crystal & symmetry & case & theory & N(E) within ~0.2 eV of EF [states/eV per atom] \\
\hline
ThRh2Si2 & I4/mmm & (100) surface, 4.1 Å film & GGA-PBEsol & 0.886 \\
α-Ti & P63/mmc & (0001) surface, 11.5 Å film & r2SCAN meta-GGA & 1.371 \\